{"formula": "gas-phase EI fragmentation pathway AlHI2 + e⁻ → AlHI + I⁺ + 2e⁻", "xc": "CCSD(T)//ωB97X-D3(BJ)", "remark": "not checked against measurements", "reaction threshold energy from thermochemistry at 0 K [eV]": 13.70}
{"formula": "the gas-phase dissociative electron attachment e⁻ + GaHBr → GaBr⁻ + H", "xc": "PBE0-D3(BJ)//ωB97X-D3(BJ)", "remark": "not checked against measurements", "reaction threshold energy from thermochemistry at 0 K [eV]": 0.61}
{"formula": "gas-phase ion-pair formation e⁻ + MgH(vinyl) → MgH⁺ + C2H3⁻ + e⁻", "xc": "PBE0-D3(BJ)//ωB97X-D3(BJ)", "remark": "not checked against measurements", "reaction threshold energy from thermochemistry at 0 K [eV]": 9.43}
{"formula": "gas-phase EI fragmentation pathway AsOCl3 + e⁻ → AsOCl2 + Cl⁺ + 2e⁻", "xc": "B2GP-PLYP-D3(BJ)//ωB97X-D3(BJ)", "remark": "not checked against measurements", "reaction threshold energy from thermochemistry at 0 K [eV]": 15.83}
{"formula": "gas-phase ion-pair formation e⁻ + Mo(NtBu)(NMe2) → Mo(NtBu)⁺ + NMe2⁻ + e⁻", "xc": "r2SCAN-D4//ωB97X-D3(BJ)", "remark": "not checked against measurements", "reaction threshold energy from thermochemistry at 0 K [eV]": 8.93}
{"formula": "gas-phase dissociative electron attachment e⁻ + Hdmap → CH2NMe2 + CH3CHOH⁻", "case": "parent molecule: 1-dimethylamino-2-propanol", "xc": "CCSD(T)//ωB97X-D3(BJ)", "remark": "not checked against measurements", "reaction threshold energy from thermochemistry at 0 K [eV]": 3.69}
{"formula": "reaction SiCl2(PH3)(g) + e⁻ → SiCl2⁻(g) + PH3(g)", "xc": "B2GP-PLYP-D3(BJ)//ωB97X-D3(BJ)", "remark": "not checked against measurements", "reaction threshold energy from thermochemistry at 0 K [eV]": -0.80}
{"formula": "Cl-atom loss on electron ionization of gaseous AuCl(PF3) (products: Au(PF3)⁺ + Cl + 2 e⁻)", "xc": "r2SCAN-D4//ωB97X-D3(BJ)", "remark": "not checked against measurements", "reaction threshold energy from thermochemistry at 0 K [eV]": 11.94}